| Formula | Case | Functional | Remark | Fermi contact term a_iso for ⁶⁷Zn [MHz] | ⁶⁷Zn hyperfine tensor eigenvalue closest to zero [MHz] | Intermediate-magnitude ⁶⁷Zn A-tensor principal component [MHz] | Largest-magnitude principal value of the ⁶⁷Zn hyperfine tensor [MHz] |
|---|---|---|---|---|---|---|---|
| amorphous In-Ga-Zn oxide (In:Ga:Zn = 1:3:6) | Zn atom (neighbours O at 1.91, 1.93 and 1.98 Å; nearest metal Zn at 2.87 Å; 3.93 Å from the defect) at an O vacancy holding one H (charge 0; as H on metal; the missing O was bonded to 1 Ga and 3 Zn; nearest metals Zn at 1.8 Å, Ga at 1.9 Å, Zn at 2.2 Å, Zn at 2.7 Å and Zn at 3.5 Å) | HSE06 on r2SCAN geometries | not checked against measurements; a learned potential made the glass; it may ionize in a larger cell; the isotropic part lacks core polarization; this form is never the stable one in HSE06 | 71.9 | 66.7 | 68.8 | 80.2 |
| non-crystalline InGaZnO4 formed by cooling at 270 kelvin per picosecond | Zn atom (neighbours O at 1.96, 2.02, 2.08 and 2.10 Å; H at 1.97 Å; nearest metal Ga at 3.26 Å; 1.97 Å from the defect) at interstitial H (charge 0; as H on metal; nearest metals Zn at 1.8 Å, Zn at 2.0 Å, In at 2.3 Å, Ga at 2.7 Å and Ga at 3.1 Å) | LAK on r2SCAN geometries | a learned potential made the glass; the isotropic part lacks core polarization; this form is never the stable one in HSE06 | -10.2 | -2.7 | -11.9 | -16.1 |
| non-crystalline Ga-Zn oxide of metal composition Ga:Zn = 1:5 | Zn atom (neighbours O at 1.95, 2.00, 2.05 and 2.07 Å; nearest metal Zn at 2.74 Å; 3.98 Å from the defect) at an O vacancy (charge +1; the missing O was bonded to 4 Zn; nearest metals Zn at 1.8 Å, Zn at 2.1 Å, Zn at 2.3 Å, Zn at 2.5 Å and Zn at 3.4 Å) | r2SCAN | not checked against measurements; a learned potential made the glass; the isotropic part lacks core polarization; this form is never the stable one in HSE06 | 12.7 | 12.1 | 12.4 | 13.6 |